{"formula": "two-layer PtSSe on HfS₂ heterostructure in the AbC CaB stacking, with Se-Pt-S sequence from the bottom in the top layer", "case": "sites lettered from the bottom, anions in capitals, strained to a common lattice", "xc": "optB86b-vdW", "remark": "not checked against measurements; sensitive to the choice of valence shells", "energy difference ΔE from the AbC AbC configuration [meV per unit cell]": 80.55, "interlayer distance between facing atomic planes [Å]": 3.614}
{"formula": "AbC BcA-stacked parallel CdCl₂-on-ZrSe₂ heterobilayer", "case": "sites lettered from the bottom, anions in capitals, strained to a common lattice", "xc": "r2SCAN+rVV10", "remark": "not checked against measurements", "energy difference ΔE from the AbC AbC configuration [meV per unit cell]": 7.79, "interlayer distance between facing atomic planes [Å]": 3.144, "potential step ΔV (upper minus lower vacuum) [mV]": 24.3, "ω_shear (rigid layers) [cm⁻¹]": 13.4, "rigid-layer breathing mode frequency [cm⁻¹]": 30.8, "electron transfer from the bottom layer to the top layer [×10¹² cm⁻²]": -0.71}
{"formula": "HfSSe monolayer (Se-Hf-S from the bottom) on ZrS₂, the upper layer displaced by 1/6 of the long diagonal of the cell relative to AbC CaB stacking", "case": "sites lettered from the bottom, anions in capitals, strained to a common lattice, AbC AbC is at 1/3", "xc": "r2SCAN+rVV10", "remark": "not checked against measurements", "energy difference ΔE from the AbC AbC configuration [meV per unit cell]": 49.25, "interlayer distance between facing atomic planes [Å]": 3.408, "potential step ΔV (upper minus lower vacuum) [mV]": 90.0}
{"formula": "parallel bilayer of CdI2-type ZnI2 with its upper layer shifted 7/12 of the cell's long diagonal from AbC CaB stacking", "case": "sites lettered from the bottom, anions in capitals, AbC AbC is at 1/3", "xc": "r2SCAN+rVV10", "remark": "not checked against measurements", "energy difference ΔE from the AbC AbC configuration [meV per unit cell]": 10.19, "interlayer distance between facing atomic planes [Å]": 3.655}
{"formula": "AbC BcA-stacked parallel MgCl₂-on-SnS₂ heterobilayer", "case": "sites lettered from the bottom, anions in capitals, strained to a common lattice", "xc": "DFT-LDA", "remark": "not checked against measurements", "energy difference ΔE from the AbC AbC configuration [meV per unit cell]": 1.15, "interlayer distance between facing atomic planes [Å]": 2.984, "potential step ΔV (upper minus lower vacuum) [mV]": 108.9, "ω_shear (rigid layers) [cm⁻¹]": 18.9, "rigid-layer breathing mode frequency [cm⁻¹]": 38.2}
{"formula": "parallel CdI₂ homobilayer with the stacking sequence AbC BcA", "case": "sites lettered from the bottom, anions in capitals", "xc": "optB86b-vdW", "remark": "not checked against measurements; sensitive to the choice of valence shells", "energy difference ΔE from the AbC AbC configuration [meV per unit cell]": 4.19, "interlayer distance between facing atomic planes [Å]": 3.442}
{"formula": "SnSSe (S-Sn-Se from the top) on SnSe₂ in the AbC BcA stacking", "case": "sites lettered from the bottom, anions in capitals, strained to a common lattice", "xc": "rev-vdW-DF2", "remark": "not checked against measurements; sensitive to the choice of valence shells", "energy difference ΔE from the AbC AbC configuration [meV per unit cell]": 29.09, "interlayer distance between facing atomic planes [Å]": 3.131}
{"formula": "parallel bilayer of CdI2-type ZnBr2 on ZrS2 midway between AbC AbC and AbC BcA stacking", "case": "sites lettered from the bottom, anions in capitals, strained to a common lattice", "xc": "optB86b-vdW", "remark": "not checked against measurements; sensitive to the choice of valence shells", "energy difference ΔE from the AbC AbC configuration [meV per unit cell]": 17.34, "interlayer distance between facing atomic planes [Å]": 3.217}
{"formula": "parallel bilayer of MgCl2 with its upper layer shifted 5/12 of the cell's long diagonal from AbC CaB stacking", "case": "sites lettered from the bottom, anions in capitals, AbC AbC is at 1/3", "xc": "r2SCAN+rVV10", "remark": "not checked against measurements", "energy difference ΔE from the AbC AbC configuration [meV per unit cell]": 5.50, "interlayer distance between facing atomic planes [Å]": 3.174}
{"formula": "parallel bilayer of CdI₂-type PbBr₂ in AbC BcA stacking", "case": "sites lettered from the bottom, anions in capitals", "xc": "rev-vdW-DF2", "remark": "not checked against measurements; sensitive to the choice of valence shells", "energy difference ΔE from the AbC AbC configuration [meV per unit cell]": 1.87, "interlayer distance between facing atomic planes [Å]": 2.984}
{"formula": "bilayer of BiTeI (I-Bi-Te from the bottom) on BiTeI (Te-Bi-I from the bottom) in AbC BcA stacking", "case": "sites lettered from the bottom, anions in capitals", "xc": "HSE06-D3(BJ) on r2SCAN+rVV10 geometries", "remark": "not checked against measurements; sensitive to the layer spacing, which this method didn't relax", "energy difference ΔE from the AbC AbC configuration [meV per unit cell]": 6.74}
{"formula": "a bilayer of HfSSe (S-Hf-Se from the bottom) on SnS2 in AbC CaB stacking", "case": "sites lettered from the bottom, anions in capitals, strained to a common lattice", "xc": "optB86b-vdW", "remark": "not checked against measurements; sensitive to the choice of valence shells", "energy difference ΔE from the AbC AbC configuration [meV per unit cell]": 78.04, "interlayer distance between facing atomic planes [Å]": 3.570}
{"formula": "parallel bilayer of CdI₂-type ZnBr₂ on SnSe₂ in AbC BcA stacking", "case": "sites lettered from the bottom, anions in capitals, strained to a common lattice", "xc": "r2SCAN+rVV10", "remark": "not checked against measurements", "energy difference ΔE from the AbC AbC configuration [meV per unit cell]": 4.47, "interlayer distance between facing atomic planes [Å]": 3.288, "potential step ΔV (upper minus lower vacuum) [mV]": 81.9, "rigid-layer breathing mode frequency [cm⁻¹]": 26.7, "electron transfer from the bottom layer to the top layer [×10¹² cm⁻²]": -2.39}
{"formula": "parallel bilayer of CdI2-type ZnBr2 on HfSe2 with its upper layer shifted 1/6 of the cell's long diagonal from AbC CaB stacking", "case": "sites lettered from the bottom, anions in capitals, strained to a common lattice, AbC AbC is at 1/3", "xc": "r2SCAN+rVV10", "remark": "not checked against measurements", "energy difference ΔE from the AbC AbC configuration [meV per unit cell]": 40.64, "interlayer distance between facing atomic planes [Å]": 3.556, "potential step ΔV (upper minus lower vacuum) [mV]": 93.9}
{"formula": "ZrSSe monolayer (S-Zr-Se from the bottom) on PtSe₂, the upper layer displaced by 5/6 of the long diagonal of the cell relative to AbC CaB stacking", "case": "sites lettered from the bottom, anions in capitals, strained to a common lattice, AbC AbC is at 1/3", "xc": "r2SCAN+rVV10", "remark": "not checked against measurements", "energy difference ΔE from the AbC AbC configuration [meV per unit cell]": 58.54, "interlayer distance between facing atomic planes [Å]": 3.417, "potential step ΔV (upper minus lower vacuum) [mV]": -135.4}
{"formula": "a parallel bilayer of CdI2-type ZnCl2 on HfS2 midway between AbC AbC and AbC BcA stacking", "case": "sites lettered from the bottom, anions in capitals, strained to a common lattice", "xc": "r2SCAN+rVV10", "remark": "not checked against measurements", "energy difference ΔE from the AbC AbC configuration [meV per unit cell]": 14.68, "interlayer distance between facing atomic planes [Å]": 3.195, "potential step ΔV (upper minus lower vacuum) [mV]": 67.6}